DFT results

PbRu3O8 (C2/m)
functional: GGA-PBEsol
D(E) averaged from about 0.4 eV below to about 0.4 eV above E_F: 0.596 states/eV per atom

Ag5InSnSb (No. 25), +1.5% (001) biaxial strain
functional: GGA-PBEsol
D(E) averaged from about 0.2 eV below to about 0.2 eV above E_F: 0.292 states/eV per atom
strain-induced change in total energy: 0.820 meV/atom
average in-plane stress (tensile positive): 1.179 GPa

TaNb3P4 (C2), -1% uniaxial strain along [100]
functional: GGA-PBEsol
mean atomic volume: 15.4 Å³ per atom

2H-LiNbS2, under uniaxial strain of -3.6% in the [11-20] direction, other dimensions fixed
functional: GGA-PBEsol
strain-induced change in total energy: 14.47 meV/atom
uniaxial stress (+ tensile, − compressive): -8.344 GPa